When CaAgTeCl [C2/m, No. 12] is calculated with r2SCAN+D3(BJ), the volume is 26.1 Å³/atom.
We ran r2SCAN+SOC on HfCuZn [P-6m2, No. 187] and found that its volume is 15.7 Å³/atom.